The (100) surface of SrMnSb2 (space group P4/nmm) (ending in SrMnSb2 over SrMnSb2) was studied in r²SCAN+rVV10, where its average surface stress (fxx + fyy)/2 (positive in tension) equals 0.2 N/m.